First-principles data

α-alumina in R$\bar{3}$c, C$_{\mathrm{Al}}$-La$_{\mathrm{Al}}$ associate, charge +1, atom: Al with 6 O at 1.79 to 2.25 Å, 3.1 Å from the defect / r²SCAN ΔSCF (remark: such values missed their lab check, which had only other elements) / Al 2p core-level shift relative to the perfect crystal 0.64 eV / initial-state contribution to the Al 2p core-level shift relative to the perfect crystal 0.62 eV / final-state contribution to the Al 2p core-level shift relative to the perfect crystal 0.02 eV